DFT results

compound & space group & system & theory & remark & result \\
\hline
shorted metal-ferroelectric-metal structure of Pca2_1 Hf$_{0.5}$Zr$_{0.5}$O$_{2}$(001) with W(110) as top and bottom electrodes & - & film of 8 cation layers, cation-ordered alloy, lattice-matched bcc W, sharp interfaces and one domain, cubic fluorite as the P = 0 reference, first metal plane of the top electrode made of Nb & r2SCAN+rVV10 & not checked against measurements; such voltages were far off in lab checks, mostly with the wrong sign & (φ$_{n}$^top − φ$_{n}$^bottom)/e at zero displacement field -0.52 V \\
reaction Ir(EtCp)(chd)* → Ir(chd)* + (EtCp)* on Ir(111) precovered with 5.0 O per nm² & - & 1.61 nm² cell, chd: 1,3-cyclohexadiene & r2SCAN+rVV10//rev-vdW-DF2 & the same calculation in rev-vdW-DF2 missed its lab check on clean surfaces' barriers; any barrier to entering the layer is left out; DFT didn't follow the whole path & saddle-point energy with respect to the gaseous reactant -0.87 eV \\
amorphous InGaO_x (In/Ga = 3/1) & - & Ga atom (bonded to 5 O; 2.40 Å from the defect) at an O vacancy holding two H (charge +2; as one H on metal and a hydroxyl; the missing O was bonded to 3 In and 1 Ga; nearest metals Ga at 2.0 Å, In at 2.1 Å, In at 2.2 Å, In at 2.4 Å and In at 3.6 Å) & HSE06 on r2SCAN geometries & such values missed their lab check; a learned potential made the glass & ⁷¹Ga NMR quadrupolar coupling parameter C_Q 11.9 MHz \\
aq. reaction forming Sc(OH)$_{2}$(OOH)(H$_{2}$O) plus Si(OH)$_{4}$ from H$_{2}$O$_{2}$ plus Si(OH)$_{3}$(OSc(OH)$_{2}$(H$_{2}$O)) & - & undissociated species, c = 1 mol/L, pure H2O as implicit solvent only & ωB97M-V/SMD//B3LYP-D4 & checked against only a few measurements & reaction free energy at 25 °C 5.2 kJ mol⁻¹; E$_{el}$(products) − E$_{el}$(reactants) 12.5 kJ mol⁻¹ \\
HfZrO4 & Pc & Al on Zr's site next to Ti on Hf's site, polar orthorhombic phase, Hf and Zr in alternate (001) planes, charge -1, atom: Ti with 7 O at 1.89 to 2.62 Å, part of the defect & r2SCAN ΔSCF & such values missed their lab check, which had only other elements & Ti 2p XPS chemical shift vs. Ti on the Hf site (q = 0) -0.39 eV; initial-state Ti 2p binding-energy shift with respect to the Ti_Hf defect with charge 0 -0.49 eV; final-state relaxation contribution to the Ti 2p BE shift (reference: Ti on the Hf sublattice at charge 0) 0.10 eV \\
polar orthorhombic HfO$_{2}$ (space group Pca2_1) with 3.12% of the cations replaced by Sc and 3.12% by V & - & zero stress, single Hf$_{30}$ScVO$_{64}$ SQS cell, homogeneous polarization switching with polar and spacer layers interchanged & r2SCAN+rVV10 & - & mean anion displacement relative to the cations 0.538 Å; effective charge per anion over the polarization reversal path -1.93 e \\
first transition state for cleavage of the Si-N bond in the silicon nitride cluster model Si(NH$_{2}$)$_{3}$-NH$_{2}$ by aqueous OH⁻ & - & 2 further explicit waters, etchant at 1 mol/L, associative path; at this point: Si-O forms and H transfer & B3LYP-D4/C-PCM & - & Si–N_LG distance (LG: leaving group) 1.766 Å; unsigned wavenumber of the imaginary mode 153 1/cm; Si···O distance for the bond being formed 2.477 Å; angle between the incoming and leaving groups at the reaction center 176 degrees \\
a-InGaZnO (In:Ga:Zn = 4:2:3) & - & O atom (neighbours Zn at 1.90 Å (which has 4 O), Zn at 1.95 Å (4 O), In at 2.20 Å (5 O), In at 2.32 Å (6 O); 2.52 Å from the defect) at an O vacancy with one H 3.4 Å away (charge -1; as H on metal; the missing O was bonded to 1 In, 1 Ga and 2 Zn; the metals nearest to the vacant site are In at 1.4 Å, In at 2.1 Å, In at 2.1 Å, Zn at 3.0 Å and Ga at 3.4 Å) & HSE06 ΔSCF on r2SCAN geometries & not checked against measurements; a learned potential made the glass; metals trap two of the electrons, and in HSE06 such forms are almost never as stable as charge +1; without the cell's charged background, about 0.2 eV higher per unit of positive charge & O 1s core-level binding energy shift relative to the O average in the defect-free film -0.69 eV \\